Simulation summary

## interstitial N at the Σ5(210)[001] STGB in CsCl-type RuAl, solute coverage 0.84 atoms/nm²
LAK + Landauer transport results
remark: the same calculation in r2SCAN missed its lab check on pure metals' clean boundaries; may not be converged
solute contribution to the specific grain boundary resistance: 0.29 fΩ m²
ASR (area-specific resistance): 2.24 fΩ m²
1 − T̄ (T̄ = mean electron transmission probability): 74.8 %
Landauer G/A: 0.3345 ×10¹⁵ S/m²

## β-Ga2O3, substitutional Pt on the Ga site (Pt_Ga), Ga sublattice position coordinated by 6 O atoms, mean separation 2.00 Å, total spin magnetization 1 μB (charge state 0), 0 μB (charge state -1)
DD-r²SCAN results
remark: a lower electronic state was found; such barriers missed their lab check, and real ones can be far lower
ΔEb for electron capture, q = 0 (classical, from potential energy curves along the configuration coordinate): 0.12 eV
ΔEb for e⁻ capture (Marcus), initial charge state 0: 0.11 eV

## N in place of one Si atom 2.5 Å below the Si-terminated tetragonal MoSi2(112) surface
r²SCAN+rVV10 on rescaled rev-vdW-DF2 geometries results
remark: the same calculation in rev-vdW-DF2 missed its lab check on pure metals; metastable, as a structure with a displaced host atom lies lower
N-on-Si defect formation energy E_f (chemical potentials: gas-phase NH3 − 3/2 H2 for N, elemental solid for Si): 2.93 eV
energy of the impurity at this site relative to the same kind of site 4.4 Å deep (negative means more stable here): -1.24 eV

## gaseous RhH(SiHCl2)Cp
ωB97X-D3(BJ) results
molecular dipole moment: 2.43 D

## diamond cubic Si in Fd-3m, Cl on a lattice site (Cl_Si), charge +2, spin 1/2, about C2v symmetry, nucleus: Cl with 2 Si at 2.39 to 2.47 Å, part of the defect, 2.97 Å from the atom with the most spin
r²SCAN on HSE06 geometries results
³⁵Cl nuclear quadrupole coupling constant e²qQ/h: -24.4 MHz
Voronoi spin population of the atom: 0.055 electrons

## slab model of the monoclinic HfO2 (011) surface (P21/c, free-standing, 8 cation layers), -1.5% in-plane biaxial strain, unpassivated
r²SCAN+rVV10 results
remark: not checked against measurements
in-plane σ_bulk parallel to the 5.01 Å cell edge at the same strain (σ > 0 in tension): -5.03 GPa
in-plane stress σ orthogonal to the 5.01 Å cell vector (bulk reference at the same strain, + tensile, − compressive): -5.71 GPa
σ12 magnitude for bulk material strained to match the film (axis 1 along the 5.01 Å cell edge, axis 2 in-plane): 0.78 GPa
longitudinal surface stress along the 5.01 Å edge of the surface cell (negative if compressive): 0.03 N/m
tension-positive surface stress at right angles to the cell's 5.01 Å side: 5.28 N/m
shear surface stress along the 5.01 Å cell edge (absolute value): 0.94 N/m

## amorphous In-Ga-Zn oxide (In:Ga:Zn = 2:3:1), Ga atom (bonded to 4 O; 3.98 Å from the defect) at interstitial H (charge -1; as H on metal; nearest metals Ga at 1.8 Å, In at 2.0 Å, Ga at 2.8 Å, Ga at 3.0 Å and Ga at 3.2 Å)
LAK on r²SCAN geometries results
remark: such values missed their lab check; a learned potential made the glass; usually not the lowest form at this charge
nuclear quadrupole coupling constant C_Q of ⁷¹Ga: -28.4 MHz

## gas-phase ion-pair formation e⁻ + Al(C5Me5) → Al⁺ + C5Me5⁻ + e⁻
ωB97M-V//ωB97X-D3(BJ) results
remark: not checked against measurements
0 K thermochemical threshold energy: 8.29 eV

## gaseous HI, name: hydrogen iodide
r²SCAN-D4//ωB97X-D3(BJ) results
remark: not checked against measurements
adiabatic IE: 10.25 eV
electron affinity (adiabatic, anion in loosely held pieces): 0.39 eV
anion VDE (anion is a weakly bound complex of fragments): 2.29 eV

## alpha-quartz SiO2 in P3221, Pd on Si's site, net spin 1 μB at charge +1 and 2 μB at charge 0
HISS results
remark: the spin is unsure; a lower state was found
generalized coordinate change ΔQ, charge states +1/0: 2.82 amu^½ Å
ΔR_max between charge states +1 and 0: 0.22 angstrom

## amorphous Al2O3 with 7.2 OH per nm², reaction O-H* + Si(nPr)Cl3 → O-Si(nPr)Cl2* + HCl (Si(nPr)Cl3 = trichloro(propyl)silane), 1.11 nm² cell
ωB97M-V//r²SCAN+rVV10 results
remark: r2SCAN+rVV10 missed its lab check on barriers; includes a surface proton's move; one patch of a glass that a learned potential made; other bonds change too; the slab has a lower form
reaction barrier from the adsorbed state: 0.26 eV

## amorphous In-Zn oxide (In:Zn = 1:5), Zn atom (bonded to 4 O; 3.55 Å from the defect) at interstitial H (charge -1; as H on metal; nearest metals Zn at 1.7 Å, Zn at 1.7 Å, In at 2.7 Å, In at 3.0 Å and Zn at 3.0 Å)
HSE06 on r²SCAN geometries results
remark: such values missed their lab check; a learned potential made the glass; usually not the lowest form at this charge; the sign means little, as η is near 1
zinc-67 quadrupolar coupling C_Q: -19.2 MHz